Simulation summary

r2SCAN+rVV10//rev-vdW-DF2 predicts that the reaction cyclo[CH(SiCl2)CHCHCHCH]* → cyclo[CH(SiCl)CHCHCHCH]* + Cl* on Si-terminated hexagonal MoSi2(10-11) (remark: not checked against measurements) has a ΔE_rxn (species adsorbed separately) of -0.49 eV.

optB88-vdW//rev-vdW-DF2 predicts that the reaction Ru(C2H5)Cp(CO)2* → Ru(C2H5)(CO)2* + (Cp)* on Ru(10-15) (remark: this method puts whole depositions too far uphill) has a ΔE_rxn (species adsorbed separately) of -1.84 eV.

ωB97M-V//r2SCAN+rVV10 gives the reaction O-H* + HfCp(OMe)3 → O-Hf(C5H5)(OMe)2* + MeOH (HfCp(OMe)3 = (cyclopentadienyl)trimethoxohafnium) at a full inhibitor layer of bis(dimethylamino)dimethylsilane (bound by SiMe2(NMe2)2 + H* → SiC4H12N* + C2H7N; 1.7 per nm²) on OH-terminated amorphous HfO2 (6.7 OH nm⁻²) (surface cell area 1.19 nm²) (remark: not checked against measurements; includes a rearrangement of the surface; one patch of a glass that a learned potential made) a reaction energy to the adsorbed products, relative to the separated reactants of -1.11 eV and an E(separated products) − E(separated reactants) of -0.43 eV.

optB88-vdW//rev-vdW-DF2 gives surface decomposition of SiBr3I* to SiBr2I* + Br* on the Si termination of TiSi2(111) in the C54 phase (remark: not checked against measurements) a ΔE_rxn (species adsorbed separately) of -1.07 eV.

HSE06-D3(BJ)//r2SCAN+rVV10 gives the etch step (*Ge)3GeCl + Cl(g) → (*Ge)2GeCl2 + *Ge• (Cl• breaking the Ge-Ge back bond) on Ge(111) with a full layer of Cl, one on each top Ge atom (1.25 nm² supercell) (remark: not checked against measurements; its electronic state is in doubt; other bonds change too; without the halogen atom's spin-orbit coupling) a reaction energy relative to the separated reactants of 0.12 eV.

optB88-vdW//rev-vdW-DF2 predicts that the loss of one H atom from adsorbed CH3CH to the Co(0001) surface, leaving CH2CH* and H* (remark: not checked against measurements) has a ΔE_rxn (species adsorbed separately) of -0.08 eV.

rev-vdW-DF2 predicts that the PtSi(011) surface step from PtF6* + SiCl3* to PtF5* + SiCl3F* (terminating layer Si, crystal axes b < a < c) (remark: this method puts whole depositions too far uphill) has a ΔE_rxn (species adsorbed separately) of -1.22 eV.

optB88-vdW//r2SCAN+rVV10 gives the reaction O-H* + Ru(EtCp)2 → O-Ru(EtCp)* + EtCpH (Ru(EtCp)2 = bis(ethylcyclopentadienyl)ruthenium) at a full inhibitor layer of (dimethylamino)trimethylsilane (bound by SiMe3(NMe2) + H* → SiC3H9* + C2H7N; 2.5 per nm²) on α-cristobalite SiO2(101) with 4.9 Q³ silanols per nm² (surface cell area 1.63 nm²) (remark: not checked against measurements) a reaction energy to the adsorbed products, relative to the separated reactants of 2.17 eV and an E(separated products) − E(separated reactants) of 2.18 eV.

RPBE//rev-vdW-DF2 predicts that AlH2I* → AlHI* + H* on Al/Co-terminated CoAl(110) (remark: this method puts whole depositions too far uphill) has a ΔE_rxn (species adsorbed separately) of -0.21 eV.

rev-vdW-DF2 predicts that the reaction MoCp(CO)* → Mo(CO)* + (Cp)* on Mo(111) (remark: this method puts whole depositions too far uphill) has a ΔE_rxn (species adsorbed separately) of 0.20 eV.

rev-vdW-DF2 predicts that loss of one F atom from adsorbed SiF2N(CH3)2 to the surface, forming SiFN(CH3)2* and F*, on Si-terminated Mo3Si(110) (remark: not checked against measurements) has a ΔE_rxn (species adsorbed separately) of 0.44 eV.

optB88-vdW//rev-vdW-DF2 predicts that the dissociation of MoO(NH)(OH)* into MoO(OH)* and NH* on Mo/N-terminated β-Mo2N(001) (remark: this method puts whole depositions too far uphill) has a ΔE_rxn (species adsorbed separately) of -0.45 eV.